DFT (r2SCAN) run on amorphous In-Ga-Zn oxide (In:Ga:Zn = 2:3:1), O atom (neighbours Ga at 1.93 Å (which has 4 O), In at 2.22 Å (6 O), Zn at 2.22 Å (4 O), In at 2.34 Å (6 O); 3.91 Å from the defect) at an O vacancy (charge +2; the missing O was bonded to 1 In and 2 Ga; nearest metals In at 1.9 Å, Ga at 2.5 Å, Ga at 2.6 Å, Ga at 3.0 Å and Ga at 3.3 Å) (remark: not checked against measurements; a learned potential made the glass; without the cell's charged background, about 0.2 eV higher per unit of positive charge; with the core hole its sign may differ) finished: initial-state O 1s core-level binding energy shift relative to the O average in the defect-free film = 0.60 eV, defect-induced initial-state shift in the O 1s binding energy of the same atom = 1.19 eV
DFT (r2SCAN) run on amorphous Ga-Zn mixed oxide with a molar Ga-to-Zn ratio of 2:1, O atom (bonded to 2 Ga and 2 Zn; 3.18 Å from the defect) at an O vacancy holding one H (charge -1; as H on metal; the missing O was bonded to 2 Ga and 2 Zn; nearest metals Ga at 1.8 Å, Zn at 2.1 Å, Zn at 2.1 Å, Ga at 2.4 Å and Ga at 3.3 Å) (remark: not checked against measurements; a learned potential made the glass; metals trap two of the electrons; includes a lasting rearrangement of the glass; without the cell's charged background, about 0.2 eV higher per unit of positive charge; with the core hole its sign may differ) finished: initial-state O 1s core-level binding energy shift relative to the O average in the defect-free film = 0.30 eV, defect-induced initial-state shift in the O 1s binding energy of the same atom = 0.14 eV
DFT (r2SCAN) run on amorphous In-Ga-Zn-O (In:Ga:Zn = 1:3:6), O atom (bonded to 4 Zn; 3.57 Å from the defect) at an O vacancy (charge 0; the missing O was bonded to 1 Ga and 3 Zn; nearest metals Zn at 1.5 Å, Ga at 1.6 Å, Zn at 2.0 Å, Zn at 2.7 Å and Zn at 3.5 Å) (remark: not checked against measurements; a learned potential made the glass; with the core hole its sign may differ) finished: initial-state O 1s core-level binding energy shift relative to the O average in the defect-free film = 0.39 eV, defect-induced initial-state shift in the O 1s binding energy of the same atom = -0.07 eV
DFT (r2SCAN) run on amorphous In-Ga mixed oxide with a molar In-to-Ga ratio of 2:1, O atom (bonded to 2 In and 1 Ga; 3.94 Å from the defect) at an O vacancy (charge 0; the missing O was bonded to 4 In; nearest metals In at 1.7 Å, In at 1.9 Å, In at 2.3 Å, In at 2.4 Å and Ga at 3.5 Å) (remark: not checked against measurements; a learned potential made the glass; it may ionize in a larger cell; with the core hole its sign may differ) finished: initial-state O 1s core-level binding energy shift relative to the O average in the defect-free film = -0.52 eV, defect-induced initial-state shift in the O 1s binding energy of the same atom = 0.13 eV
DFT (r2SCAN) run on amorphous In-Ga mixed oxide with a molar In-to-Ga ratio of 1:1, O atom (bonded to 3 In and 1 Ga; to 3 In without the defect; 2.69 Å from the defect) at an O vacancy holding one H (charge -1; as H on metal; the missing O was bonded to 3 In and 1 Ga; nearest metals Ga at 1.9 Å, In at 2.4 Å, In at 2.6 Å, In at 2.7 Å and In at 3.1 Å) (remark: not checked against measurements; a learned potential made the glass; it may ionize in a larger cell; metals trap two of the electrons, and in HSE06 such forms are almost never as stable as charge +1; includes a lasting rearrangement of the glass; without the cell's charged background, about 0.2 eV higher per unit of positive charge; with the core hole its sign may differ) finished: initial-state O 1s core-level binding energy shift relative to the O average in the defect-free film = 0.29 eV, defect-induced initial-state shift in the O 1s binding energy of the same atom = 0.82 eV
DFT (r2SCAN) run on amorphous In-Ga-Zn-O (In:Ga:Zn = 3:1:1), O atom (bonded to 3 Ga; 3.03 Å from the defect) at an O vacancy holding one H (charge -1; as H on metal; the missing O was bonded to 2 In and 2 Zn; nearest metals Zn at 1.7 Å, Zn at 1.9 Å, In at 2.4 Å, Zn at 2.5 Å and Ga at 3.2 Å) (remark: not checked against measurements; a learned potential made the glass; it may ionize in a larger cell; metals trap two of the electrons, and in HSE06 such forms are almost never as stable as charge +1; includes a lasting rearrangement of the glass; without the cell's charged background, about 0.2 eV higher per unit of positive charge; with the core hole its sign may differ) finished: initial-state O 1s core-level binding energy shift relative to the O average in the defect-free film = 0.76 eV, defect-induced initial-state shift in the O 1s binding energy of the same atom = 0.03 eV
DFT (r2SCAN) run on amorphous Ga-Zn mixed oxide with a molar Ga-to-Zn ratio of 5:1, O atom (bonded to 3 Ga; 3.92 Å from the defect) at an O vacancy (charge +2; the missing O was bonded to 4 Ga; nearest metals Ga at 2.0 Å, Ga at 2.1 Å, Ga at 2.3 Å, Ga at 2.4 Å and Ga at 3.6 Å) (remark: not checked against measurements; a learned potential made the glass; without the cell's charged background, about 0.2 eV higher per unit of positive charge; with the core hole its sign may differ) finished: initial-state O 1s core-level binding energy shift relative to the O average in the defect-free film = 0.42 eV, defect-induced initial-state shift in the O 1s binding energy of the same atom = 0.36 eV
DFT (r2SCAN) run on amorphous In-Ga-Zn-O (In:Ga:Zn = 3:2:1), O atom (bonded to 1 In and 2 Ga; 2.93 Å from the defect) at an O vacancy holding one H (charge +1; as H on metal; the missing O was bonded to 1 In, 1 Ga and 1 Zn; nearest metals Ga at 1.7 Å, In at 2.0 Å, Zn at 3.2 Å, Ga at 3.2 Å and In at 3.7 Å) (remark: not checked against measurements; a learned potential made the glass; includes a lasting rearrangement of the glass; without the cell's charged background, about 0.2 eV higher per unit of positive charge; with the core hole its sign may differ) finished: initial-state O 1s core-level binding energy shift relative to the O average in the defect-free film = -0.13 eV, defect-induced initial-state shift in the O 1s binding energy of the same atom = 0.22 eV
DFT (r2SCAN) run on amorphous In-Ga-Zn oxide (In:Ga:Zn = 1:3:2), O atom (bonded to 2 Ga and 1 Zn; 2.93 Å from the defect) at interstitial H (charge +1; as a hydroxyl; nearest metals Ga at 2.3 Å, Zn at 2.4 Å, Zn at 2.5 Å, Zn at 2.7 Å and Ga at 2.9 Å) (remark: not checked against measurements; a learned potential made the glass; includes a lasting rearrangement of the glass; without the cell's charged background, about 0.2 eV higher per unit of positive charge; with the core hole its sign may differ) finished: initial-state O 1s core-level binding energy shift relative to the O average in the defect-free film = 0.36 eV, defect-induced initial-state shift in the O 1s binding energy of the same atom = 0.19 eV
DFT (r2SCAN) run on In2O3 with an amorphous structure, O atom (bonded to 4 In; 3.09 Å from the defect) at an O vacancy with one H 2.1 Å away (charge -1; as H on metal; the missing O was bonded to 3 In; the metals nearest to the vacant site are In at 1.6 Å, In at 1.8 Å, In at 2.1 Å, In at 3.6 Å and In at 3.8 Å) (remark: not checked against measurements; a learned potential made the glass; it may ionize in a larger cell; metals trap two of the electrons, and in HSE06 such forms are almost never as stable as charge +1; without the cell's charged background, about 0.2 eV higher per unit of positive charge; with the core hole its sign may differ) finished: initial-state O 1s core-level binding energy shift relative to the O average in the defect-free film = -0.17 eV, defect-induced initial-state shift in the O 1s binding energy of the same atom = -0.13 eV